Calculated properties

Calculations on ilmenite-type ZnTiO3 in R-3 with r2SCAN yield a theoretical least direct gap of 3.50 eV. Experimentally, it has a band gap of 3.1 eV.